AlTiBi2O6 [I4/m, no. 87], at 6 GPa
functional: LDA
remark: doubtful
electronic density of states near the Fermi level (within about 0.2 eV): 0.327 states/eV per atom

AlCoCu [Pmmm, no. 47], on the lattice of CuRhAl
functional: LDA
electronic density of states near the Fermi level (within about 0.2 eV): 0.658 states/eV per atom
average band velocity magnitude at E_F: 4.262 10⁵ m/s
highest spin magnetic moment among all atomic sites: 0.000 Bohr magnetons

TiMoSeTe3 [P3m1], -1.5% uniaxial strain along [11-20]
functional: vdW-DF-cx
electronic density of states near the Fermi level (within about 0.2 eV): 0.337 states/eV per atom

C15 ZrCo2 [Fd-3m], spins ferromagnetic
functional: PBE
electronic density of states near the Fermi level (within about 0.2 eV): 1.305 states/eV per atom
spin polarisation of the electronic states near the Fermi level: -2.53 %
highest spin magnetic moment among all atomic sites: 0.201 Bohr magnetons